Simulation summary

rearranged form of fluorinated wurtzite ZnO(10-10), with F, recoil ejection of F from the surface, F recoil perpendicular to and away from the surface, outermost site, 2 F–Zn surface bonds, cell area 1.34 nm², 0 K / r2SCAN molecular dynamics (remark: not checked against measurements; from the kinematics of one elastic head-on hit from behind, so not a sputtering threshold) / minimum He ion energy to give the threshold recoil: 9.96 eV / minimum Ne ion energy to give the threshold recoil: 5.73 eV / minimum Ar ion energy to give the threshold recoil: 6.56 eV / minimum Kr ion energy to give the threshold recoil: 9.50 eV / minimum Xe ion energy to give the threshold recoil: 13.0 eV / minimum electron energy to give the threshold recoil: 47.4 keV